Simulation summary

Within GFN1-xTB (tight binding), Al₂PAs (R3m) (+1.5% equibiaxial strain in (0001)) is found to have an energy relative to the unstrained cell of 4.211 meV/atom and a mean in-plane stress, positive in tension of 2.042 GPa.
CdHg₂ZnTe₄ (Pmm2) (+2.4% strain applied along the [001] axis) was studied in Stillinger-Weber (force field), where its energy relative to the unstrained cell equals 2.104 meV/atom and its uniaxial stress, positive in tension equals 0.878 GPa.
Bi₃SbSeTe₅ (Cm) (-1% equibiaxial strain in (100)) was studied in PBE+D3, where its energy relative to the unstrained cell equals 1.539 meV/atom and its mean in-plane stress, positive in tension equals -0.742 GPa.
CrNbS2O10 (P4) (+2% uniaxial strain along [100]) was studied in SevenNet-0 (machine-learned potential) (remark: doubtful: the cells may differ in a second way, such as a distortion that only some of them made, so their differences needn't come from the stated change), where its energy relative to the unstrained cell equals 3.605 meV/atom and its uniaxial stress, positive in tension equals 2.272 GPa.
ZrRuN₂ (R3̄m) ([0001], [11̄00] shear strain component = +3.6%) was studied in BLYP, where its energy relative to the unstrained cell equals 7.598 meV/atom and its shear stress equals 6.043 GPa.
Within MACE-MPA-0 (machine-learned potential), cubic Ni₄N (-1% equibiaxial strain in (110)) is found to have an energy relative to the unstrained cell of 1.987 meV/atom and a mean in-plane stress, positive in tension of -3.214 GPa.
Within LDA, MoSSe (P3̄m1) (+1.5% strain applied along the [0001] axis) is found to have an energy relative to the unstrained cell of 0.352 meV/atom and a uniaxial stress, positive in tension of 0.690 GPa.
YAlO3 (R-3c) (+1.5% uniaxial strain along [0001]) was studied in PBEsol, where its energy relative to the unstrained cell equals 2.185 meV/atom and its uniaxial stress, positive in tension equals 4.898 GPa.